Simulation summary

[ωB97X-D3(BJ)] product complex of the gas-phase reaction Hf(CH3O)(MeCp)2(CH3) + SiH(NH2)3 → HfH(CH3O)(MeCp)(CH3) + Si(NH2)3(cyclo[C(CH3)CHCHCHCH]), singlet; second reactant: a molecular model of a hydride on nitride; surface modeled: silicon nitride: Hf-Si Mayer bond order (additional bond between the two reactants) = 0.14, total Hirshfeld charge on the first reactant's atoms = -0.18 e